DFT results

According to harmonic transition-state theory on rev-vdW-DF2, the Al(C2H5)2* + CuI* → Al(C2H5)2I* + Cu* step on the (101) facet of θ-phase CuAl2 with Al/Cu termination (remark: this method missed its lab check on barriers; a bond is so stretched that an adsorbate may be little more than its pieces) has a log₁₀(k_−1/s⁻¹), reverse step, per site with θ = 1 for each reacting adsorbate, T = 300 °C of 9.3.
At the harmonic transition-state theory on RPBE//rev-vdW-DF2 level, the reaction Co(CH3CH(CH3)NCHCHNC(CH3)CH3)(iPr-dad)* → Co(iPr-dad)* + CH3CH(CH3)NCHCHNC(CH3)CH3* on Al/Co-terminated CoAl(110) (iPr-dad: 1,4-diisopropyl-1,4-diazabutadiene) (remark: the barrier may be far too high, as the path may not begin at the reactant's lowest pose) shows a log₁₀(k_−1/s⁻¹), reverse step, per site with θ = 1 for each reacting adsorbate, T = 300 °C of 2.8.
According to harmonic transition-state theory on optB88-vdW//rev-vdW-DF2, the surface reaction SiH3CH3(a) → CH3(a) + SiH3(a) on Si-terminated NbSi2(10-12) with Nb preadsorbed at 16.9 atoms nm⁻² (A = 1.53 nm²) (remark: the same calculation in rev-vdW-DF2 missed its lab check on clean surfaces' barriers; the surface itself rearranges; the layer rearranges into a lower form than its reference; an adsorbed state may be short-lived; the layer is metastable; only an estimate, as no saddle converged; may be too fast, as any rise to the separated fragments isn't counted) has a log₁₀(k_−1/s⁻¹), reverse step, per site with θ = 1 for each reacting adsorbate, T = 300 °C of 4.9.
At the harmonic transition-state theory on rev-vdW-DF2 level, bond cleavage in SiH3SiHSiH3* to yield SiH3SiH* and SiH3* on the Si-terminated HfSi(210) slab (bulk cell with b < c < a) (remark: this method missed its lab check on barriers; an adsorbate has partly split) shows a log₁₀(k_−1/s⁻¹), reverse step, per site with θ = 1 for each reacting adsorbate, T = 300 °C of 8.1.
At the harmonic transition-state theory on optB88-vdW//rev-vdW-DF2 level, the splitting of surface-bound SiH3Cl into adsorbed SiH2Cl and one hydrogen adatom on the silicon-terminated (112) face of tetragonal WSi2 precovered with 12.9 oxygen atoms per square nanometer (A = 1.24 nm²) (remark: the same calculation in rev-vdW-DF2 missed its lab check on clean surfaces' barriers; the surface itself rearranges; may include a further rebuilding of the surface) shows a log₁₀(k_−1/s⁻¹), reverse step, per site with θ = 1 for each reacting adsorbate, T = 300 °C of 0.7 and a log10 of the reactive sticking coefficient at 300 °C, neglecting site blocking by the layer of -9.7.
At the harmonic transition-state theory on RPBE//rev-vdW-DF2 level, the reaction HCl* → Cl* + H* on Si-terminated MnP-type RhSi(011) (axes b < a < c) precovered with 8.8 Cl per nm² (1.58 nm² cell) (remark: the saddle has no imaginary mode on a rigid slab) shows a log₁₀(k_−1/s⁻¹), reverse step, per site with θ = 1 for each reacting adsorbate, T = 300 °C of 3.9.
According to harmonic transition-state theory on r2SCAN+rVV10//rev-vdW-DF2, SiH2F2(ads) → SiH2F(ads) + F(ads) on CoSi2(110) with mixed Co/Si termination (remark: the same calculation in rev-vdW-DF2 missed its lab check on barriers; a lower path, on which other bonds change too, may exist; it probably has a faster way to split; a reactant or product has no intact minimum) has a log₁₀(k_−1/s⁻¹), reverse step, per site with θ = 1 for each reacting adsorbate, T = 300 °C of -1.1.
According to harmonic transition-state theory on rev-vdW-DF2, CH3OH* dissociation to CH2OH* + H* on O/Rh(111) with 11.9 O atoms/nm² (A = 1.01 nm²) (remark: this method missed its lab check on clean surfaces' barriers; the layer rearranges into a higher form than its reference, and a lower one may exist; the barrier may be too high, as the path starts above the reactants' lowest state) has a log₁₀(k_−1/s⁻¹), reverse step, per site with θ = 1 for each reacting adsorbate, T = 300 °C of 11.1.
At the harmonic transition-state theory on optB88-vdW//rev-vdW-DF2 level, BH3* + F* → BH2* + HF* over Mo(321) at an F precoverage of 10.8 per nm² (A = 1.11 nm²) (remark: the same calculation in rev-vdW-DF2 missed its lab check on clean surfaces' barriers) shows a log₁₀(k_−1/s⁻¹), reverse step, per site with θ = 1 for each reacting adsorbate, T = 300 °C of 8.3.
At the harmonic transition-state theory on rev-vdW-DF2 level, Pt(CH3)2(CO)2* + O* -> Pt(CH2)(CH3)(CO)2* + OH* on Pt (111) (remark: this method missed its lab check on barriers; a bond is so stretched that an adsorbate may be little more than its pieces; a ligand is bound by another atom than usual) shows a log₁₀(k_−1/s⁻¹), reverse step, per site with θ = 1 for each reacting adsorbate, T = 300 °C of -0.7.
At the harmonic transition-state theory on RPBE//rev-vdW-DF2 level, the decomposition of *HCOOH to *HCO and *OH on CO-modified Ru(0001) (CO coverage 5.9 nm⁻²) (A = 1.02 nm²) (remark: an adsorbed state may be short-lived) shows a log₁₀(k_−1/s⁻¹), reverse step, per site with θ = 1 for each reacting adsorbate, T = 300 °C of 6.6.
At the harmonic transition-state theory on rev-vdW-DF2 level, the reaction Si2H6* + Cl* → SiH3SiH2* + HCl* on Co/Si-terminated CoSi(100) precovered with 8.5 Cl per nm² (1.17 nm² cell) (remark: this method missed its lab check on clean surfaces' barriers; the surface itself rearranges; the layer rearranges into a higher form than its reference, and a lower one may exist) shows a log₁₀(k_−1/s⁻¹), reverse step, per site with θ = 1 for each reacting adsorbate, T = 300 °C of 0.8.